| crystal | symmetry | system | theory | remark | calculated smallest direct gap [eV] |
|---|---|---|---|---|---|
| MgHg3Te4 | I-42m | - | HSE12 | - | 0.972 |
| Ge3S2Se4 | P-3m1 | - | r²SCAN | doubtful: the gap is so narrow that the bands may be crossed or inverted | 0.640 |
| Ca2Cd2AsS2Cl | Imm2 | same cell size and shape as Ca2Mg2AsS2Cl | HSE | - | 1.687 |
| Rb2AgIrF6 | Fm-3m | - | HSE | - | 3.621 |